When TlGeVBr6 (P312) is calculated with r2SCAN+SOC, the magneto-crystalline anisotropy energy density K_MCA is -0.20 MJ/m³ and the MAE is -0.37 meV per magnetic atom.
When zinc chromite (ZnCr2O4) (Fd-3m, #227) is calculated with r2SCAN+SOC, the magneto-crystalline anisotropy energy density K_MCA is 0.086 MJ/m³ and the MAE is 0.019 meV per magnetic atom.
When Nb2CoIr5 (Amm2, #38) is calculated with r2SCAN+SOC, the magneto-crystalline anisotropy energy density K_MCA is 0.42 MJ/m³ and the MAE is 0.30 meV per magnetic atom.
When LaCoSi (P4/nmm, #129) is calculated with r2SCAN+SOC, the magneto-crystalline anisotropy energy density K_MCA is 0.14 MJ/m³ and the MAE is 0.053 meV per magnetic atom.
We ran r2SCAN+SOC on SrGd2F8 (C2/m) and found that its magneto-crystalline anisotropy energy density K_MCA is 0.20 MJ/m³ and its MAE is 0.095 meV per magnetic atom.
When LaCo3Ge2 (P63/mmc) is calculated with r2SCAN+SOC, the magneto-crystalline anisotropy energy density K_MCA is -0.58 MJ/m³ and the MAE is -0.12 meV per magnetic atom.
When Mn2Si (I4/mmm, #139) is calculated with r2SCAN+SOC, the magneto-crystalline anisotropy energy density K_MCA is 0.89 MJ/m³ and the MAE is 0.10 meV per magnetic atom.
We ran r2SCAN+SOC on Zr2MnAl (P4/mmm, #123) and found that its magneto-crystalline anisotropy energy density K_MCA is -0.064 MJ/m³ and its MAE is -0.030 meV per magnetic atom.